Calculated properties

Formula  Symmetry  Case  lab value  Method  Remark  Result
triclinic ordered MoSn15Ge7.5Si7.5Sb  P1  -  -  r²SCAN  -  bulk modulus K 57 GPa
monoclinic Ba7Cu8HgSi16O48  C2  -  -  HSE06  -  volume 13.9 Å^3/atom
LiFe3Rh4  Im-3m  (110) surface  -  r²SCAN  -  surface energy 2.13 J/m²
hexagonal La2Y3Si3C  P63/mcm  -  -  r²SCAN  -  net magnetization 0.00 μB per atom
Al3Mo8N16  P63/mmc  -  -  r²SCAN  -  volume 9.5 Å^3/atom
tetragonal Nb2WSi2  P4/mbm  -  -  r²SCAN  -  mass density 9.26 g/cm^3; E_hull (compound itself excluded from the hull) 26 meV/atom; cohesive energy per atom 6.56 eV per atom; total density of states (TDOS) at E_F 0.51 per eV per atom
tetragonal TaNiPt  I4mm  -  -  r²SCAN  -  formation enthalpy -0.58 eV per atom
tetragonal Pd17Tl7  P4/mmm  -  -  r²SCAN  -  bulk modulus K 141 GPa
Co3Ir  P-1  -  -  r²SCAN  -  net magnetization 1.48 μB per atom
tetragonal AlGeSbO6  P42nm  -  -  r²SCAN+rVV10  -  volume 9.8 Å^3/atom
tetragonal CdInAlGeP4  I-4  -  -  HSE06  -  calculated band-gap energy 1.76 eV
trigonal Mg8Ni3CdSb3Te6  P3m1  -  -  r²SCAN  -  shear modulus 29 GPa; tensile modulus 75 GPa
trigonal CaBi2O6  P321  -  -  r²SCAN  -  formation enthalpy -1.49 eV per atom
trigonal NaTi5O4  P-3m1  -  -  r²SCAN+rVV10  -  volume 11.3 Å^3/atom
thenardite (Na2SO4)  Fddd  -  density = 2.66 g/cm³ (298 K), cohesive energy = 2877.2 kJ/mol (enthalpy of atomisation at 298 K)  r²SCAN+rVV10  -  mass density 2.77 g/cm^3; E_hull (compound itself excluded from the hull) -147 meV/atom; cohesive energy per atom 4.39 eV per atom
rhombohedral ordered Sn0.75Ge1.25O3  R-3  -  -  HSE06  -  calculated band-gap energy 3.45 eV
tetragonal ordered Mg0.75Cd0.25O  I4/mmm  -  -  r²SCAN  -  formation enthalpy -2.46 eV per atom
rhombohedral YBi3O6  R-3  -  -  HSE06  -  calculated min. direct gap 3.62 eV; calculated E_gap with SO coupling 3.21 eV
triclinic Ca4PrTb3Al4Te16  P-1  (10-1) facet  -  r²SCAN+rVV10  -  surface energy 0.50 J/m²
perovskite YTiO3  Pnma  (010) surface  -  PET-MAD, on structures that it relaxed and DFT didn't  on (010), next to Ti and Y  E_ads(dissociated CH4, adjacent fragments, MLIP//MLIP) -1.13 eV
trigonal Cu2ReBr6  P-3  -  -  r²SCAN+rVV10  -  net magnetization 0.00 μB per atom
hexagonal CaNi3O6  P63/m  -  -  r²SCAN+U  -  mass density 4.44 g/cm^3; E_hull (compound itself excluded from the hull) 11 meV/atom
Cu5Sb4Te5  Imm2  (100) surface  -  r²SCAN  -  work function Φ 4.54 eV
černýite (copper cadmium tin sulphide)  -  (001) facet  -  the study of adsorption in HSE06+D4 (starting from r²SCAN+rVV10's structures)  -  HSE06-D4 E_ad of O 2.56 eV; HSE06-D4 E_ad of S 1.14 eV; oxygen adsorption energy minus sulfur adsorption energy using HSE06 with the D4 dispersion correction 1.42 eV
rhombohedral ThHfN2  R-3m  neutral nitrogen vacancy  -  r²SCAN  -  total magnetic moment change ΔM upon vacancy formation 0.00 Bohr magnetons
trigonal Na3AlO2  P-3m1  -  -  r²SCAN  -  mass density 2.39 g/cm^3; cohesive energy per atom 3.77 eV per atom; total density of states (TDOS) at E_F 0.111 per eV per atom
cubic LiCo2Ge  Fm-3m  -  -  r²SCAN  -  shear modulus 105 GPa; tensile modulus 248 GPa
tetragonal RbCaAs  P4/nmm  -  -  HSE06  -  calculated band-gap energy 2.11 eV
K3Ni2TaO6  C2/m  -  -  r²SCAN+U  -  mass density 5.56 g/cm^3; E_hull (compound itself excluded from the hull) 93 meV/atom
rhombohedral Zn4Mn3Ti3O16  R32  -  -  HSE06  -  calculated min. direct gap 3.77 eV; mass density 4.82 g/cm^3; E_hull (compound itself excluded from the hull) 10 meV/atom
cubic SnGeClF3  P213  -  -  r²SCAN+rVV10  -  hole self-trapping energy 1.14 eV; STH level depth 2.65 eV
KTaTeO6  Imma  (013) surface  -  r²SCAN  may be polar  surface energy 1.21 J/m²